Crystal  Space group  System  Theory  Remark  Highest optical phonon frequency at Γ [cm^-1]
rhombohedral In2Al2As3Sb  R3m  under uniaxial strain of +2% in the [1-100] direction  SG4  without LO-TO splitting  344